Simulation summary

TiCrSi2 (Imm2), (100) surface plane, thickness t = 5.9 Å | DFT (PBEsol) (remark: doubtful) | density of states within about 0.2 eV of the Fermi energy 0.806 states/eV per atom
tetragonal SrC2 (I4/mmm), neutral vacancy on the C sublattice, 24-atom simulation cell | HSE06 hybrid DFT | calculated largest energy gap near the Fermi level 1.234 eV | calculated HOMO-LUMO energy gap ΔE_HL 0.674 eV | total spin magnetic moment of the cell 2 μB | maximum atom-resolved spin moment 0.726 μB
Hf3SiO8 (Cmmm), (100) surface plane, thickness t = 9.9 Å | BLYP | γ_surf 1.1 J m⁻²
rock-salt ZrN (Fm-3m) | DFT (PBE) | density of states within about 0.4 eV of the Fermi energy 0.299 states/eV per atom
Ga2Te3 (R-3m) | PET-OMAD-S (machine-learned potential) | average volume per atom 26 A^3/atom
SbPO4 (P21/m), P-site Sn, substituted fraction x = 1/4 | vdW-DF2 (remark: doubtful: it includes the strain energy of another functional's geometry) | substitution energy E_sub 4.8 eV
ordered In0.4Al0.6As (Cm), neutral vacancy on the In sublattice (site 2 of 2), 30-atom supercell, elemental reference states | DFT-LDA (remark: doubtful: it includes the strain energy of another functional's geometry) | E_form 3.4 eV
Rb4B4Se5S7 (P1) | PW91 | calculated band gap 1.9 eV
NaBi3 (P63/mmc), (0001) surface plane, thickness t = 5.6 Å | DFT (PBEsol) | calculated band gap 0.0 eV
WGeSi (Cmcm), (001) surface plane, thickness t = 4.6 Å | r2SCAN meta-GGA (remark: doubtful: it includes the strain energy of another functional's geometry) | γ_surf 2.0 J m⁻²
SiO2 (P6322), Si-site B, substituted fraction x = 1/12 | PBEsol+D3 | total spin magnetic moment of the cell 1 μB
PtPdGe2 (Pmc21) | PET-OMat-S (machine-learned potential) | lowest zone-centre optic mode frequency (negative when imaginary) 53.65 cm^-1
ScIn2GaO6 (R3), Sc-site Sn, substituted fraction x = 1/4 | DFT-LDA | calculated largest energy gap near the Fermi level 1.579 eV | calculated HOMO-LUMO energy gap ΔE_HL 0.000 eV
InSb, (110) surface plane, thickness t = 6.9 Å | r2SCAN meta-GGA | CBM depth below vacuum 4.4 eV [experiment: electron affinity = 4.59 eV (single crystal, (110) face, photoelectric threshold minus gap)]
chalcopyrite MgGeAs2, (110) surface plane, thickness t = 10.6 Å | DFT (PBEsol) | mean distance to the closest neighbouring atom 2.452 Å | z_max − z_min of the slab's atomic positions 9.382 Å | smallest interatomic separation 2.318 Å
ordered Hf0.5Ti0.5Si (P21/m), Si-site As (next to 4 Hf, 2 Si and 3 Ti), substituted fraction x = 1/16 | PET-OMAD-S (machine-learned potential) | substitution energy E_sub 0.4 eV